Computed values

bixbyite In2O3, vanadium dopant on an In site, at the 24d position, 6 × O at ⟨d⟩ = 2.19 Å by DD-RSH-CAM -> nearest-neighbour distance dNN of V (neighbour: O), charge +2 1.73 Å, off-center displacement of V (charge state +2) 0.15 Å, nearest-neighbour distance dNN of V (neighbour: O), charge +1 1.88 Å, off-center displacement of V (charge state +1) 0.04 Å, nearest-neighbour distance dNN of V (neighbour: O), charge 0 2.03 Å, off-center displacement of V (charge state 0) 0.01 Å
B-Ta2O5, vanadium dopant on a Ta site by r2SCAN meta-GGA (remark: this charge state isn't settled) -> nearest-neighbour distance dNN of V (neighbour: O), charge +2 1.67 Å, off-center displacement of V (charge state +2) 0.22 Å
quartz (SiO2) in P3_221, vanadium dopant on a Si site by HSE06 hybrid DFT -> nearest-neighbour distance dNN of V (neighbour: O), charge +1 1.68 Å, off-center displacement of V (charge state +1) 0.03 Å, nearest-neighbour distance dNN of V (neighbour: O), charge 0 1.76 Å, off-center displacement of V (charge state 0) 0.08 Å, nearest-neighbour distance dNN of V (neighbour: O), charge -1 1.84 Å, off-center displacement of V (charge state -1) 0.12 Å
ZnO, vanadium dopant on a Zn site by r2SCAN meta-GGA -> nearest-neighbour distance dNN of V (neighbour: O), charge +3 1.74 Å, off-center displacement of V (charge state +3) 0.02 Å, nearest-neighbour distance dNN of V (neighbour: O), charge +2 1.82 Å, off-center displacement of V (charge state +2) 0.03 Å, nearest-neighbour distance dNN of V (neighbour: O), charge +1 1.92 Å, off-center displacement of V (charge state +1) 0.03 Å
beta-Ga2O3 in C2/m, vanadium dopant on a Ga site, 4i site, CN = 6 (O), mean d = 2.00 Å by DD-RSH-CAM -> nearest-neighbour distance dNN of V (neighbour: O), charge -1 2.08 Å, off-center displacement of V (charge state -1) 0.04 Å
ordered PbZr0.5Ti0.5O3 in R3m, vanadium dopant on a Zr site by DD-RSH-CAM -> nearest-neighbour distance dNN of V (neighbour: O), charge +1 1.68 Å, off-center displacement of V (charge state +1) 0.05 Å, nearest-neighbour distance dNN of V (neighbour: O), charge 0 1.66 Å, off-center displacement of V (charge state 0) 0.14 Å, nearest-neighbour distance dNN of V (neighbour: O), charge -1 1.92 Å, off-center displacement of V (charge state -1) 0.11 Å
HfO2 in Pca21, vanadium (V, which isn't a vacancy) on Hf's site by r2SCAN meta-GGA -> nearest-neighbour distance dNN of V (neighbour: O), charge -2 2.09 Å, off-center displacement of V (charge state -2) 0.26 Å
hexagonal La2O3 in P-3m1, vanadium dopant on a La site by r2SCAN meta-GGA -> nearest-neighbour distance dNN of V (neighbour: O), charge +2 1.72 Å, off-center displacement of V (charge state +2) 0.80 Å, nearest-neighbour distance dNN of V (neighbour: O), charge +1 1.77 Å, off-center displacement of V (charge state +1) 0.74 Å, nearest-neighbour distance dNN of V (neighbour: O), charge 0 1.91 Å, off-center displacement of V (charge state 0) 0.66 Å
Si2ON2 in Cmc21, vanadium (V, which isn't a vacancy) on Si's site by DD-RSH-CAM -> nearest-neighbour distance dNN of V (neighbour: O), charge -2 1.92 Å, off-center displacement of V (charge state -2) 0.32 Å
m-ZrO2, vanadium dopant on a Zr site by r2SCAN meta-GGA -> nearest-neighbour distance dNN of V (neighbour: O), charge -2 2.01 Å, off-center displacement of V (charge state -2) 0.23 Å
α-Al2O3 in R-3c, vanadium (V, which isn't a vacancy) on Al's site by r2SCAN meta-GGA -> nearest-neighbour distance dNN of V (neighbour: O), charge +1 1.82 Å, off-center displacement of V (charge state +1) 0.03 Å, nearest-neighbour distance dNN of V (neighbour: O), charge 0 1.95 Å, off-center displacement of V (charge state 0) 0.02 Å, nearest-neighbour distance dNN of V (neighbour: O), charge -1 2.03 Å, off-center displacement of V (charge state -1) 0.01 Å